compound	case	method	remark	result
bare SnO2(110) in the rutile structure	ordered monolayer of the sulfonic acid C8H18O3S (R-SO3H → RSO3* + H*, R = octyl, H* on a surface anion), surface density 3.11 molecules per nm², 2 in each cell	rev-vdW-DF2	not checked against measurements; sensitive to the slab's thickness	reaction energy per molecule (from the uncoated surface and the gas, negative if favourable) -3.14 eV; reaction energy per area (from the uncoated surface and the gas, negative if favourable) -9.7 eV/nm²
bare θ-TaN(0001), ending in Ta	ordered monolayer of the phosphonic acid C18H39O3P (R-PO(OH)2 → RPO3H* + ½ H2, R = octadecyl), surface density 3.84 molecules per nm², 2 in each cell	rev-vdW-DF2	not checked against measurements; the uncoated surface has a lower, rebuilt form; a head's P has sunk onto the metal, so it's no plain phosphonate; a packing that reacted further is lower, so the layer may not last; a proton has passed between the heads, so the equation gives their average form	reaction energy per molecule (from the uncoated surface and the gas, negative if favourable) -4.79 eV; reaction energy per area (from the uncoated surface and the gas, negative if favourable) -18.4 eV/nm²
bare Co(0001) substrate	ordered monolayer of the phosphonic acid C12H11O3P (R-PO(OH)2 → RPO3H* + ½ H2, R = biphenyl-4-yl), surface density 4.76 molecules per nm², 2 in each cell	r2SCAN+rVV10 on rev-vdW-DF2 geometries	not checked against measurements	reaction energy per molecule (from the uncoated surface and the gas, negative if favourable) -2.40 eV; work function of the uncoated surface 5.13 eV
bare Al(111) substrate	ordered monolayer of C6H6O (R-OH → RO* + ½ H2, R = phenyl), surface density 4.15 molecules per nm², 2 in each cell	rev-vdW-DF2	not checked against measurements; a thicker slab binds a little more weakly	reaction energy per molecule (from the uncoated surface and the gas, negative if favourable) -1.38 eV; reaction energy per area (from the uncoated surface and the gas, negative if favourable) -5.7 eV/nm²
bare tetragonal SrTiO3(001), SrO-ended	ordered monolayer of the phosphonic acid C4H11O3P (R-PO(OH)2 → RPO3H* + H*, R = butyl, H* on a surface anion), surface density 3.3 molecules per nm², 1 in each cell	r2SCAN+rVV10 on rev-vdW-DF2 geometries	not checked against measurements; protons moved, so the layer isn't quite the equation's product	reaction energy per molecule (from the uncoated surface and the gas, negative if favourable) -3.45 eV
hydroxylated monoclinic ZrO2(-111) with 4.5 bridging OH per nm²	ordered monolayer of the silanetriol C18H40O3Si (O-H* + R-Si(OH)3 → O-Si(OH)2R* + H2O, R = octadecyl), surface density 2.25 molecules per nm², 1 in each cell	rev-vdW-DF2	not checked against measurements; the silanes aren't cross-linked; protons moved, so the layer isn't quite the equation's product; includes a rearrangement of the surface	reaction energy per molecule (from the uncoated surface and the gas, negative if favourable) -2.83 eV; reaction energy per area (from the uncoated surface and the gas, negative if favourable) -6.4 eV/nm²
bare Pt(111)	ordered monolayer of the thiol C6H5F9S (R-SH → RS* + ½ H2, R = 1H,1H,2H,2H-perfluorohexyl), 2.5 molecules per nm², 1 per cell	optB88-vdW on rev-vdW-DF2 geometries	not checked against measurements	reaction energy per molecule (from the uncoated surface and the gas, negative if favourable) -2.31 eV
adsorbate-free GaN(10-10)	ordered monolayer of the carboxylic acid C12H24O2 (R-COOH → RCOO* + H*, R = undecyl, H* on a surface anion), surface density 3.04 molecules per nm², 1 in each cell	r2SCAN+rVV10 on rev-vdW-DF2 geometries	not checked against measurements	reaction energy per molecule (from the uncoated surface and the gas, negative if favourable) -4.48 eV
clean α-Al2O3(1-102) surface	ordered monolayer of the alcohol C10H5F17O (R-OH → RO* + H*, R = 1H,1H,2H,2H-perfluorodecyl, H* on a surface anion), surface density 3.08 molecules per nm², 3 in each cell	r2SCAN+rVV10 on rev-vdW-DF2 geometries	not checked against measurements	reaction energy per molecule (from the uncoated surface and the gas, negative if favourable) -2.72 eV
H-capped diamond(111), each top C atom bonded to exactly one H	ordered monolayer of the alkyne C20H38 (C-H* + R-C≡CH → C-CH=CHR*, R = octadecyl), surface density 3.65 molecules per nm², 1 in each cell	rev-vdW-DF2	not checked against measurements	reaction energy per molecule (from the uncoated surface and the gas, negative if favourable) -2.64 eV; reaction energy per area (from the uncoated surface and the gas, negative if favourable) -9.6 eV/nm²
unpassivated (0001) face of hexagonal La2O3	ordered monolayer of the sulfonic acid C12H26O3S (R-SO3H → RSO3* + H*, R = dodecyl, H* on a surface anion), surface density 4.99 molecules per nm², 2 in each cell	BEEF-vdW on rev-vdW-DF2 geometries	not checked against measurements; includes a rearrangement of the surface	reaction energy per molecule (from the uncoated surface and the gas, negative if favourable) -1.42 eV
bare rutile GeO2(110)	ordered monolayer of the amine C8H19N (R-NH2 → RNH2*, R = octyl), 4.2 molecules per nm², 3 per cell	optB88-vdW on rev-vdW-DF2 geometries	not checked against measurements; sensitive to the slab's thickness; not every molecule is bonded to the surface	reaction energy per molecule (from the uncoated surface and the gas, negative if favourable) -2.27 eV
bare Re(0001) substrate	ordered monolayer of the amine C8H19N (R-NH2 → RNH2*, R = octyl), surface density 3.81 molecules per nm², 1 in each cell	rev-vdW-DF2	not checked against measurements	reaction energy per molecule (from the uncoated surface and the gas, negative if favourable) -1.67 eV; reaction energy per area (from the uncoated surface and the gas, negative if favourable) -6.4 eV/nm²; work function of the uncoated surface 5.29 eV
bare Cu(110) substrate	ordered monolayer of the carboxylic acid C7H6O2 (R-COOH → RCOO* + ½ H2, R = phenyl), surface density 4.46 molecules per nm², 2 in each cell	optB88-vdW on rev-vdW-DF2 geometries	not checked against measurements; a thicker slab binds a little more weakly	reaction energy per molecule (from the uncoated surface and the gas, negative if favourable) -1.71 eV
bare Rh(111) substrate	ordered monolayer of the phosphonic acid C18H39O3P (R-PO(OH)2 → RPO3* + H2, R = octadecyl), surface density 4.02 molecules per nm², 1 in each cell	rev-vdW-DF2	not checked against measurements	reaction energy per molecule (from the uncoated surface and the gas, negative if favourable) -2.29 eV; reaction energy per area (from the uncoated surface and the gas, negative if favourable) -9.2 eV/nm²; work function of the uncoated surface 5.47 eV
adsorbate-free AlN(10-10)	ordered monolayer of the phosphonic acid C10H6F17O3P (R-PO(OH)2 → RPO3H* + H*, R = 1H,1H,2H,2H-perfluorodecyl, H* on a surface anion), surface density 3.24 molecules per nm², 1 in each cell	rev-vdW-DF2	not checked against measurements; protons moved, so the layer isn't quite the equation's product	reaction energy per molecule (from the uncoated surface and the gas, negative if favourable) -7.26 eV; reaction energy per area (from the uncoated surface and the gas, negative if favourable) -23.5 eV/nm²